α-cristobalite SiO2(101) surface with 4.9 single silanol groups per nm², O atom (in C6H18N3O3Sn; bonded to H and O; donating an H bond to O) of the adsorbed product of the step O-Sn(NMe2)3* + O3 → O-Sn(NMe2)2(NMeCH2-OOOH)* (earlier: Sn(NMe2)4 binds at O-H and loses NMe2 as HNMe2), θ = 0.61 nm⁻² / r²SCAN+rVV10 (remark: the product may have lower forms) / bond length O-H 0.99 Å / bond length O-O 1.42 Å / hydrogen-bond length from H to its acceptor (donated to O) 1.75 Å / height above the adsorbate-free surface's top heavy atom 1.8 Å
hydroxylated monoclinic HfO2(-111), with 2.3 terminal OH and 2.3 bridging OH per nm², O atom (bonded to H and C, and to Hf of the surface; donating an H bond to O) of intact adsorbed EtOH, coverage 0.76 per nm² / r²SCAN+rVV10 / bond length O-H 1.01 Å / bond length O-C 1.44 Å / bond length O-Hf (to the surface) 2.28 Å / hydrogen-bond length from H to its acceptor (donated to O) 1.64 Å / height above the adsorbate-free surface's top heavy atom 0.4 Å
InGaZnO4 (amorphous, 6.9 surface OH per nm²), O atom (in HMoO3; bonded to H and Mo; accepting an H bond from O, donating an H bond to O) of the adsorbed product of the step O-MoO2Cl* + H2O → O-MoO2(OH)* + HCl (earlier: MoO2Cl2 binds at O-H and loses Cl as HCl), θ = 0.86 nm⁻² / r²SCAN+rVV10 (remark: one small patch, and a learned potential made the glass; the surface is metastable, as it has a lower form; the product may have lower forms) / bond length O-H 1.08 Å / bond length O-Mo 1.83 Å / hydrogen-bond length from H to its acceptor (accepted from O) 2.18 Å / hydrogen-bond length from H to its acceptor (donated to O) 1.37 Å / height above the adsorbate-free surface's top heavy atom 0.2 Å
hydroxylated α-Al2O3(0001) surface with 15.3 bridging OH groups per nm², O atom (in a molecule with no bond to the surface; bonded to H and C; donating an H bond to O) of intact adsorbed HCOOH, θ = 0.73 nm⁻² / r²SCAN+rVV10 / bond length O-H 1.06 Å / bond length O-C 1.30 Å / hydrogen-bond length from H to its acceptor (donated to O) 1.43 Å / height above the adsorbate-free surface's top heavy atom 2.4 Å
uncovered (111) face of aluminum, O atom (bonded to H and C, and to Al of the surface) of intact adsorbed EtOH, θ = 0.91 nm⁻² / r²SCAN+rVV10 / bond length O-H 0.97 Å / bond length O-C 1.46 Å / bond length O-Al (to the surface) 2.02 Å / height above the adsorbate-free surface's top heavy atom 2.3 Å
uncovered (111) face of iridium, O atom (in OH; bonded to H, and to 2 Ir of the surface) of the adsorbed product of the step H2O → OH* + H* (H2O dissociates at a bond to H), θ = 0.98 nm⁻² / r²SCAN+rVV10 (remark: the product may have lower forms) / bond length O-H 0.97 Å / bond length O-Ir (to the surface) 2.14 Å / height above the adsorbate-free surface's top heavy atom 1.7 Å
hydroxylated wurtzite ZnO(0001), with 5.6 bridging OH per nm², surface O atom (bonded to H and 2 Zn; donating an H bond to F; 0.2 Å above the adsorbate-free surface's top heavy atom) beside reacted HF (split into F (on Zn) and H (on O)), coverage 0.92 per nm² / r²SCAN+rVV10 (remark: the slab has an unscreened polarization field; other products may be lower) / bond length O-H 0.97 Å / shortest bond length O-Zn 1.98 Å / longest bond length O-Zn 2.06 Å / hydrogen-bond length from H to its acceptor (donated to F) 1.88 Å
Ru(0001) with one hcp-bound O atom per four top-layer Ru atoms (2×2 periodicity), O atom (bonded to H and C; donating 2 H bonds to O) of intact adsorbed acetylacetone (enol), θ = 0.99 nm⁻² / r²SCAN+rVV10 / bond length O-H 0.98 Å / bond length O-C 1.31 Å / shortest hydrogen-bond length from H to its acceptor (donated to O) 1.89 Å / height above the adsorbate-free surface's top heavy atom 2.4 Å
OH/4H-SiC(0001) (1 OH on every top-layer Si), surface O atom (bonded to H, and to O of the adsorbate; accepting an H bond from O, donating an H bond to O; 0.9 Å above the adsorbate-free surface's top heavy atom) beside reacted atomic O (turned into HO2 (with OH from the slab, on Si)), θ = 1.02 nm⁻² / r²SCAN+rVV10 (remark: an idealized termination; other products may be lower) / bond length O-H 0.98 Å / bond length O-O (to the adsorbate) 1.45 Å / hydrogen-bond length from H to its acceptor (donated to O) 1.84 Å / hydrogen-bond length from H to its acceptor (accepted from O) 1.71 Å
hydroxylated anatase TiO2(001), with 4.7 terminal OH per nm², surface O atom (bonded to H and Ti, and to Ti of the adsorbate; 0.4 Å above the adsorbate-free surface's top heavy atom) beside the adsorbed product of the step O-H* + TiCl4 → O-TiCl3* + HCl, coverage 0.78 per nm² / r²SCAN+rVV10 (remark: the real surface's full reconstruction is left out; the product may have lower forms) / bond length O-H 0.96 Å / bond length O-Ti 1.96 Å / bond length O-Ti (to the adsorbate) 1.98 Å